| formula | case | functional | closest Si-Cu approach [Å] | Bader-analysis charge state of the silicon solute (negative = electrons gained) [e] | expansion normal to the boundary relative to the clean boundary [Å] |
|---|---|---|---|---|---|
| silicon at a Σ7 (321)[-111] symmetrical tilt grain boundary in face-centered cubic copper | substitutional solute on the Cu site, 1.05 atoms nm⁻² | r2SCAN | 2.28 | 0.20 | -0.01 |